compound & symmetry & theory & result \\
\hline
Sb$_{6}$O$_{7}$(SO$_{4}$)$_{2}$ & Ccc2 & r²SCAN & electron effective mass along the c axis 0.64 m₀; m$_{e}$* along a 1.3 m₀; conduction-band effective mass along b 6.5 m₀ \\
C$_{8}$H$_{4}$O$_{8}$Pb$_{2}$ & P$\bar{1}$ & r²SCAN+rVV10 & effective mass m$_{n}$* for electrons 14° away from [11$\bar{1}$] 1.4 m₀; effective mass m$_{n}$* for electrons 21° away from [101] 2.3 m₀; effective mass m$_{n}$* for electrons 20° away from [1$\bar{1}$$\bar{1}$] 5.3 m₀ \\
RbKBeBr$_{4}$ & P2$_{1}$/m & r²SCAN+rVV10 & m$_{e}$* at 17° from c 0.35 m₀; electron effective mass m* along a direction tilted 17° from the reciprocal axis a* 0.36 m₀; conduction-band effective mass along b 0.37 m₀ \\
C$_{5}$H$_{10}$N$_{2}$O$_{8}$Zn & P$\bar{1}$ & r²SCAN+rVV10 & electron effective mass m* along a direction tilted 18° from the reciprocal axis a* 2.5 m₀; electron effective mass m$_{e}$* (15° off the b-axis) 6.0 m₀ \\
TlMgSbCl6 & P312 & r²SCAN+rVV10 & m$_{e}$* in the ab plane 1.3 m₀; electron effective mass along the c axis 0.92 m₀ \\
stillwellite-type strontium boroarsenate & - & r²SCAN & m$_{e}$* in the ab plane 0.52 m₀; electron effective mass along the c axis 0.59 m₀ \\
BiZnInS4 & Imma & r²SCAN & m$_{e}$* along a 0.18 m₀; conduction-band effective mass along b 0.25 m₀; electron effective mass along the c axis 0.33 m₀ \\
CsNaMg$_{2}$P$_{2}$ & P4mm & r²SCAN+rVV10 & m$_{e}$* in the ab plane 0.24 m₀; electron effective mass along the c axis 0.31 m₀ \\
Cs$_{4}$Ag$_{2}$BiSb & Amm2 & r²SCAN+rVV10 & electron effective mass along the c axis 0.43 m₀; m$_{e}$* along a 0.44 m₀; conduction-band effective mass along b 0.58 m₀ \\
Ba2US6 & P42/nmc & r²SCAN+rVV10 & m$_{e}$* in the ab plane 4.1 m₀; electron effective mass along the c axis 33 m₀ \\
C$_{8}$H$_{16}$Cl$_{2}$N$_{2}$OPtS & P$\bar{1}$ & r²SCAN+rVV10 & effective mass m$_{n}$* for electrons 6° away from [1$\bar{1}$$\bar{1}$] 6.1 m₀; effective mass m$_{n}$* for electrons 16° away from [1$\bar{1}$1] 22 m₀ \\
PdGeTeO6 & P-31c & r²SCAN & m$_{e}$* in the ab plane 2.8 m₀; electron effective mass along the c axis 3.0 m₀ \\
Na2CeAcS4 & P2/m & r²SCAN+rVV10 & conduction-band effective mass along b 6.7 m₀; effective mass m$_{n}$* for electrons 6° away from [10$\bar{1}$] 10 m₀; effective mass m$_{n}$* for electrons 9° away from [101] 18 m₀ \\
C$_{20}$H$_{10}$Cl$_{2}$N$_{2}$ & C2/c & r²SCAN+rVV10 & effective mass m$_{n}$* for electrons 15° away from [101] 2.1 m₀; conduction-band effective mass at 24° from the a axis 2.3 m₀ \\
KCr(PO4)F & Pna21 & r²SCAN+U & m$_{e}$* along a 2.8 m₀; electron effective mass along the c axis 5.7 m₀; conduction-band effective mass along b 39 m₀ \\
CsKTlCl3 & P21/m & r²SCAN+rVV10 & conduction-band effective mass along b 0.55 m₀ \\